Formula, Space group, Case, Method, Remark, Result
iron (Fe), Im-3m, "substitutional Ni (Fe site) at the 1/2⟨111⟩ dislocation of screw character, Burgers vector b = 1/2⟨111⟩, ξ = ⟨111⟩, linear defect density of 1 per 7.4 Å", RPBE, -, Ni nearest-neighbour distance at the dislocation core 2.46 Å; Löwdin atomic charge of Ni at the dislocation core 0.25 e; lowest-energy site to core center distance 1.1 Å; Voronoi excess volume of its most favourable core site before segregation 4.6 %
interstitial Ni in amorphous Si2N2O, -, "charge +1 e, most stable site in each amorphous cell, cell-averaged", r²SCAN, this method missed its lab check; a learned potential made the glass; the guest binds to a flaw of the glass in some cells, separation of the nickel atom from its closest neighbor 1.94 Å
an extra Ni atom in borosilicate glass with four B to 15 Si, -, "charge -1, mean over cells' lowest sites", r²SCAN, this method missed its lab check; the glass is a bond-switching model, separation of the nickel atom from its closest neighbor 1.96 Å
indium(III) phosphide (InP), F-43m, "nickel on the indium sublattice at the P-core 30° Shockley partial dislocation, Burgers vector 1/6⟨112⟩, line along ⟨110⟩, glide plane (111), core structure: glide set, with its core atoms paired along the line, one defect per 16.7 Å of line", r²SCAN, -, "nearest-neighbor distance of Ni in bulk, q = -1 2.32 Å; Löwdin charge of Ni in the bulk, charge state -1 0.86 e; Hirshfeld magnetic moment of Ni in the bulk in charge state -1 1.29 μB"
silicon carbide (SiC), P63mc, "Ni_Si at the C core of the vacancy-type Frank partial, 4H polytype, b = 1/4[0001], line direction ⟨11-20⟩, fault plane (0001), lowest-energy core found, one defect every 12.3 Å along the line", r²SCAN, -, "shortest bond length of Ni at the dislocation core in the 0 charge state 1.87 Å; net atomic charge of Ni at the dislocation core from Löwdin population analysis, charge state 0 0.81 e; lowest-energy site to core center distance (q = 0) 2.6 Å; excess Voronoi cell volume in the defect-free core at its preferred segregation site (charge state 0) 10.4 %"
Ni_i in a-SiOCN:H (11% H), -, "charge +1 e, most stable site in each amorphous cell, cell-averaged", r²SCAN, this method missed its lab check; the glass is a bond-switching model, separation of the nickel atom from its closest neighbor 1.99 Å